Computed values

Crystal; Symmetry; Method; Result
Ba2LaNpO6; P21/c; r2SCAN meta-GGA; "ΔE_hull 0.0 meV/atom; cohesive energy per atom 6.33 eV/atom; crystal density 7.09 g/cm3; spin-orbit-corrected formation energy per atom -3.407 eV/atom"
BaAmO3 (barium americate); Imma; r2SCAN meta-GGA; "shortest Am–O distance 2.21 angstrom; shortest Ba–O distance 2.70 angstrom"
Fe2Pd6Au; C2/m; r2SCAN meta-GGA; "mean atoms-in-molecules (AIM) charge on Fe 0.85 e; mean atoms-in-molecules (AIM) charge on Pd -0.22 e; mean atoms-in-molecules (AIM) charge on Au -0.40 e"
Rb3NaAg2H6; P-3m1; r2SCAN meta-GGA; mean atomic volume 21 Å^3/atom
RbIn2AcCl6; R3; r²SCAN+rVV10 shifted to the HSE06 gap; "optical absorption edge at 1 μm⁻¹ (direct transitions only) 4.28 eV; calculated excess of the optical onset over the energy gap 0.13 eV; optical absorption edge at 10 μm⁻¹ (direct transitions only) 4.47 eV; absorption coefficient at 589 nm from direct transitions 0.00 per μm; ideal PCE at 0.5 μm absorber thickness (direct transitions only) 0.0 %"
CoTiTeO6; P-31c; HSE06 hybrid DFT; size of the largest magnetic moment inside any cobalt atomic sphere 2.69 Bohr magnetons
Sc6AgZn3; P21/m; r2SCAN meta-GGA; mean atomic volume 20 Å^3/atom
CaYPd5P2; P4/mmm; r2SCAN meta-GGA; "interband ε_2 at 0.5 eV 29; interband ε_2 at 0.75 eV 43; interband ε_2 at 1 eV 39; interband ε_2 at 1.25 eV 35; interband ε_2 at 1.5 eV 32; interband ε_2 at 2 eV 22"
BiZnF6; R-3; r2SCAN meta-GGA; "T_lum (film thickness 10 nm) 73 %; spectral extent of optical hyperbolicity 0.10 eV; mean imaginary dielectric constant ε₂ due to interband transitions at wavelengths of 800 to 2500 nm 0.00"
Y2Co3CuGe4; P-4m2; r2SCAN meta-GGA; "Y 4d orbital occupancy per atom 2.2; yttrium 4d band centre (filled states only, Fermi level at zero) -2.73 eV; Co 3d orbital occupancy per atom 8.0; cobalt 3d band centre (filled states only, Fermi level at zero) -1.72 eV; Cu 3d orbital occupancy per atom 9.7; copper 3d band centre (filled states only, Fermi level at zero) -3.52 eV"
Sc4Pd7Si2; Pbam; r2SCAN meta-GGA; mean atomic volume 16 Å^3/atom
Ta2Pd9Sn; P4/mmm; r2SCAN meta-GGA; "plasma energy 2.31 eV; v_F,rms 2.31 ×10⁵ m/s; product of electrical resistivity ρ and carrier mean free path λ 23.6 ×10⁻¹⁶ Ω m²; plasma frequency along the direction where it is lowest 1.68 eV; plasma frequency along the direction where it is highest 2.57 eV; resistivity–mean free path product along the best axis 19.8 ×10⁻¹⁶ Ω m²"